Ru(10-15) slab with adsorbed cyclo[C(C(CH2)(CH3))CHCHC(CH3)CHCH] was studied in RPBE//rev-vdW-DF2 (remark: the same calculation in rev-vdW-DF2 missed its lab check), where its E_ads (negative if bound) equals -1.70 eV and its E_f (vs. CH4(g), H2(g)) equals 9.55 eV. A Ga atom (bonded to 4 O; 3.00 Å from the defect) at interstitial H (charge +1; as a hydroxyl; nearest metals Zn at 2.4 Å, In at 2.4 Å, Zn at 2.5 Å, Zn at 2.7 Å and Zn at 2.7 Å) in amorphous In-Ga-Zn-O (In:Ga:Zn = 1:3:2) was studied in r2SCAN meta-GGA (remark: not checked against measurements; a learned potential made the glass; without the cell's charged background, about 0.2 eV higher per unit of positive charge; with the core hole its sign may differ), where its Ga 1s binding energy shift in the initial-state approximation, relative to the Ga mean in the pristine film equals -0.16 eV and its initial-state ΔBE(Ga 1s) vs. the same atom without the defect equals 0.08 eV.